First-principles data

We ran MACE-MPA-0 (machine-learned potential) on Ti2HfNbRu4 [P4/mmm] (remark: without LO-TO splitting) and found that its highest zone-center phonon frequency is 289 cm⁻¹.

When LaO3P [R3m, no. 160] is calculated with PET-OMAD-S (machine-learned potential), the volume is 16 Å³ per atom.

We ran r2SCAN+SOC on HgSSnTe [C2/m, no. 12] and found that its calculated band gap is 0.0 eV.

When ordered Mg0.25Hg0.25Zn0.5Te [P3m1, no. 156] (-1% (0001) biaxial strain) is calculated with PET-OMat-S (machine-learned potential) (remark: without LO-TO splitting), the highest zone-center phonon frequency is 265 cm⁻¹.

When Lu2O7Sn2 [C2/m, no. 12] is calculated with r2SCAN meta-GGA, the hole mass (harmonic mean over directions) is 2.037 m_e.

We ran HSE06 hybrid DFT on ordered TiPdNiIn0.5Al0.5 [P-4m2, no. 115] (at the lattice parameters of Ti2Pd2Au2InAl) and found that its calculated band gap is 0.0 eV.

We ran r2SCAN meta-GGA on Ca2Pd3Au [R-3m] and found that its resistivity times mean free path, ρλ (along c) is 13.75 10⁻¹⁶ Ω m².

We ran PET-OMAD-S (machine-learned potential) on As3In4N [Cm, no. 8] and found that its highest zone-centre vibration of the computed cell is 480.2 cm⁻¹.